| Crystal | Symmetry | Case | Method | Remark | Result |
|---|---|---|---|---|---|
| PtIn4 | P4/nbm | (101) facet, film 8.5 angstroms in thickness | LDA | - | DOS within ~0.2 eV of EF 0.504 states/eV per atom |
| InGaS2Se | Cm | Br substituting for S (next to 1 Ga and 2 In), 1 in 12 | r²SCAN | - | lattice parameter along the a axis 13.17 Å; lattice parameter b 3.902 Å; c-axis lattice parameter 5.563 Å; ⟨d⟩ from the doped site to its 3 NNs 2.745 Å; relative change in volume per atom 2.911 % |
| Mn2CoB2 | Cmmm | Pd on the Co site, substitution level 1/6 | r²SCAN | - | substitution energy 0.61 eV |
| Ca2AlO4 | I4/mmm | neutral Al vacancy, 35-atom cell, from the pure elements | mBEEF | doubtful: it includes the strain energy of another functional's geometry | formation enthalpy 13.36 eV |